First-principles data

formula, system, functional, remark, energy of the transition state with respect to the separated reactants [eV], "ETS − EIS, with the adsorbed state as initial state (IS) [eV]", reaction energy from the separated reactants to the adsorbed products [eV]
"SiOCH, modeled as methylated amorphous SiO₂ with 2.8 Si-CH₃ and 1.4 OH per nm²", "reaction [C5H8O2]H* + RuO4 → [C5H8O2]ORuO2(OH)* at a full inhibitor layer of pivalic acid (bound by tBuCOOH + OH* → C5H9O2* + H2O; 0.7 per nm²), 1.45 nm² cell", r2SCAN+rVV10, not checked against measurements; one patch of a glass that a learned potential made; the slab may have a lower form, 0.63, 1.24, -1.35